First-principles data

amorphous InGaZnO4 quenched at 3 K/ps, Zn atom (bonded to 4 O at 1.93 to 2.13 Å) (the lower in coupling of 2 such), pristine structure from quench run 2
functional: r2SCAN
remark: such values missed their lab check; a learned potential made the glass
quadrupole coupling C_Q of ⁶⁷Zn: 22.1 MHz
field-gradient asymmetry η: 0.51